compound	case	functional	new chlorine–hafnium bond length in the product [angstrom]
HfF$_4$ surface with ($\bar{1}$11) orientation	ligand transfer F* + AlCl(CH3)2 → Cl* + AlF(CH3)2, which hands Cl to a top Hf atom (originally bonded to 6 F), surface area of 1.78 nm² per cell	r2SCAN+rVV10	2.31